Calculated properties

When PtSn$_2$HfS$_8$ (space group P3m1) is calculated with DFT (LDA), the formation energy from the elements is -0.8 eV/atom.
When NbTaSe$_5$ (space group C2/m) is calculated with SCAN (remark: doubtful: it includes the strain energy of another functional's geometry), the formation energy from the elements is -0.4 eV/atom.
We ran DFT-r2SCAN on Mo$_2$Cr$_4$W (space group R$\bar{3}$m) and found that its formation energy from the elements is 0.2 eV/atom.
We ran mBEEF on ordered Sc$_2$Te$_{0.25}$Se$_{0.75}$ (space group I4mm) (remark: doubtful: it includes the strain energy of another functional's geometry) and found that its formation energy from the elements is -1.0 eV/atom.
When Hg$_3$BeS$_4$ (space group I$\bar{4}$2m) is calculated with DFT-HSE06 (remark: doubtful: it includes the strain energy of another functional's geometry), the formation energy from the elements is -0.4 eV/atom.
When Rh$_2$MnGe$_4$ (space group P4/mmm) is calculated with DFT-PBEsol, the formation energy from the elements is -0.3 eV/atom.
When In$_2$AgCuS$_3$Te (space group Cm) is calculated with vdW-DF (remark: doubtful: it includes the strain energy of another functional's geometry), the formation energy from the elements is -0.5 eV/atom.
When NiIrSi (space group P4/nmm) is calculated with DFT-PBEsol, the formation energy from the elements is -0.5 eV/atom.
We ran SOGGA11 on IrFe$_5$Si$_2$ (space group P$\bar{4}$m2) and found that its formation energy from the elements is -0.3 eV/atom.
When K2ScAlF4Cl4 (space group I4/mmm) is calculated with DFT-PBEsol, the formation energy from the elements is -2.8 eV/atom.
We ran DFT-r2SCAN on ordered MnSi$_{0.5}$Ge$_{0.5}$ (space group P2$_1$) (remark: doubtful) and found that its formation energy from the elements is -0.2 eV/atom.
When tetragonal La2CoO4 (space group I4/mmm) is calculated with DFT-r2SCAN, the formation energy from the elements is -3.0 eV/atom.